crystal	theory	remark	BDE(0 K) [eV]
the gas-phase dissociation ZnCpMe → ZnMe + Cp	ωB97M-V//ωB97X-D3(BJ)	not checked against measurements	3.09